Simulation summary

DFT (LDA) run on SiC (P63/mmc) (remark: doubtful: it includes the strain energy of another functional's geometry) finished: energy relative to the P3m1 structure = 772.8 meV/atom